Simulation summary

When an O atom (bonded to 2 In and 1 Zn at 1.90 to 2.07 Å) in reduced-density amorphous InGaZnO4 (ρ = 5.24 g cm⁻³) (defect-free, melt-quenched sample 7) is calculated with r2SCAN with semicore states (remark: such values missed their lab check; a learned potential made the glass), the C_Q(¹⁷O) is 3.98 MHz.